* CaV2O6 [C2/m, monoclinic], P = 6 GPa: PBE mass density 3.684 g/cm^3, mean nearest-neighbour distance 1.790 angstrom, shortest Ca–neighbor distance in the first coordination shell 2.268 angstrom, d_max from Ca to its first coordination shell 2.332 angstrom, relative change in volume ΔV/V0 -23.93 %
* In4BP5 [Cm, monoclinic]: LAK CBM effective mass 0.35 m0
* hcp Y [P63/mmc]: PBE theoretical VBM–CBM gap 0.00 eV; vs expt.: band gap = 0 eV (α, a metal, no gap)
* ordered Sc0.5In0.5N [P-3m1, trigonal]: PBE formation energy per atom -0.78 eV per atom
* Heusler Ni2MnSb: PBEsol theoretical VBM–CBM gap 0.00 eV
* Li2SnGa2As [P3m1]: PET-OMAD-S (machine-learned potential) elastic stiffness c11 50.57 GPa, elastic stiffness c12 75.52 GPa, elastic stiffness c13 22.23 GPa, elastic stiffness c33 58.79 GPa, elastic stiffness c44 20.04 GPa
* ordered Mg0.5Cd0.25Zn0.25O [P3m1, trigonal], ordered, space group P3m1, 20% unlike pairs: MACE-MPA-0 (machine-learned potential) configurational energy relative to the ordered P3m1 structure containing 40% unlike pairs 9.060 meV per atom
* SnCdS2 [P-6m2, hexagonal], keeping the SnHgS2 lattice: rev-vdW-DF2 (remark: doubtful: the gap is so narrow that the bands may be inverted) harmonic average of the effective mass of holes over crystal directions 0.963 m0
* RuNi3Si4 [Pm]: GFN1-xTB (tight binding) (remark: without LO-TO splitting) maximum zone-center phonon frequency (no LO-TO splitting) 354 cm-1
* CoZnSe2 [Cm, monoclinic]: PBEsol cell volume per atom 20.7 A^3/atom
* HfSn2S5Se, sheet: r²SCAN (remark: doubtful) electron affinity 5.58 eV
* Ge3Sn [R3m], -3% uniaxial strain along [11-20]: SevenNet-l3i5 (machine-learned potential) cell volume per atom 26.1 A^3/atom
* TiCr2Ge6 [C222]: rSCAN magnetic moment 0.38 μ_B/atom
* CdF2, 2D sheet, uniaxially strained by +0.8% along a shortest lattice vector: r²SCAN (remark: without LO-TO splitting) maximum zone-center phonon frequency (no LO-TO splitting) 323 cm-1
* ordered In0.8Al0.2N [C2/m, monoclinic], under biaxial strain of +1% in the (001) plane: PBEsol CBM effective mass 0.10 m0
* B1 ScS: MACE-MPA-0 (machine-learned potential) longitudinal sound velocity vl (polycrystalline) 7.199 km/s, isotropic aggregate VS 4.139 km/s, Debye temperature (elastic) 525.9 K